DFT results

Nb5Ge3 in I4/mcm, -1.5% biaxial strain in the (110) plane | PBE | mean atomic volume 16.6 A^3/atom